Simulation summary

B3LYP-D4/C-PCM predicts that the second transition state in the aqueous cleavage of the Si-O bond of Si(C3H7)(OH)2-OSiH3 (a cluster model of a low-k film or a silane's monolayer) by acid hydrolysis with H3O⁺ (3 further explicit waters, etchant at 1 mol/L, associative path; at this point: Si-O breaks and H transfer) has a distance between the central Si and the leaving O of 2.109 Å and an absolute value of the imaginary frequency of 450 cm-1.